DFT results

Calculations on VMg₄O₅ in I4/m, no. 87 (start: r²SCAN) with spin-polarised G0W0@r²SCAN yield an E(lowest empty d) − E_CBM (G0W0, r2SCAN starting point) of 1.60 eV.
With spin-polarised G0W0@r²SCAN, we obtain for MoYO₃ in Pnma, no. 62 (start: r²SCAN) an E(lowest empty d) − E_CBM (G0W0, r2SCAN starting point) of 0.00 eV.
Calculations on murdochite-type MnNi₆O₈ (start: r²SCAN) with spin-polarised G0W0@r²SCAN yield an E(lowest empty d) − E_CBM (G0W0, r2SCAN starting point) of 0.00 eV.
Calculations on MgFeGaO4 in Imma (start: r²SCAN) with spin-polarised G0W0@r²SCAN yield an E(lowest empty d) − E_CBM (G0W0, r2SCAN starting point) of 0.00 eV.
With spin-polarised G0W0@r²SCAN, we obtain for 3R-cuprous ferrite an E(lowest empty d) − E_CBM (G0W0, r2SCAN starting point) of 0.00 eV.
Calculations on Ruddlesden-Popper Sr3Fe2O6 in I4/mmm (start: r²SCAN) with spin-polarised G0W0@r²SCAN yield an E(lowest empty d) − E_CBM (G0W0, r2SCAN starting point) of 0.00 eV.
With spin-polarised G0W0@r²SCAN, we obtain for CuAs₂O₆ in C2/m, no. 12 an E(lowest empty d) − E_CBM (G0W0, r2SCAN starting point) of 0.00 eV.
With spin-polarised G0W0@r²SCAN, we obtain for V₃K₃O₈ in P3̄m1, no. 164 (start: r²SCAN) an E(lowest empty d) − E_CBM (G0W0, r2SCAN starting point) of 0.00 eV.